Simulation summary

Calculations on cubic Na₄H₃Cl (space group Pm3̄m, no. 221) with rSCAN yield a directionally averaged hole effective mass (harmonic mean) of 1.471 m₀. Calculations on 3C-SiC (+2% [001] uniaxial strain) with PBE (remark: doubtful) yield a directionally averaged hole effective mass (harmonic mean) of 0.486 m₀. Measurements on unstrained SiC (3C, F-43m) find a hole mass of 0.45 m_e. With PBE, we obtain for ZnO (space group F-43m) a directionally averaged hole effective mass (harmonic mean) of 0.342 m₀. In the lab, ZnO (P63mc) shows a hole mass of 0.59 m_e (overall value). Calculations on rhombohedral MgGeO₃ (space group R3̄c, no. 167) with PBE (remark: doubtful) yield a directionally averaged hole effective mass (harmonic mean) of 1.148 m₀. Calculations on trigonal MgZnSe₂ (space group P3m1, no. 156) with PBEsol yield a directionally averaged hole effective mass (harmonic mean) of 0.334 m₀, a G_VRH of 19.14 GPa, a Young's modulus (Voigt–Reuss–Hill average) of 51.47 GPa, an elastic stiffness coefficient c11 of 82.48 GPa and an elastic stiffness coefficient c12 of 43.41 GPa. Calculations on tetragonal rutile SnO₂ (external pressure of 3 GPa) with GLLB-SC yield a directionally averaged hole effective mass (harmonic mean) of 1.548 m₀. Calculations on NaCl with PBEsol yield a directionally averaged hole effective mass (harmonic mean) of 1.249 m₀, a G_VRH of 15.21 GPa, a Young's modulus (Voigt–Reuss–Hill average) of 38.16 GPa, an elastic stiffness coefficient c11 of 55.06 GPa, an elastic stiffness coefficient c12 of 11.29 GPa and an elastic stiffness coefficient c44 of 11.88 GPa. As measured, NaCl (Fm-3m) has a shear modulus of 14.71 GPa (300 K), a Young's modulus of 39 GPa (rock salt, approximate value), a C11 of 46.8 GPa (adiabatic), a C12 of 12.8 GPa (293 K) and a C44 of 13 GPa (single crystal). Calculations on LiF (+1% [001] uniaxial strain) with r2SCAN (remark: doubtful) yield a directionally averaged hole effective mass (harmonic mean) of 2.284 m₀.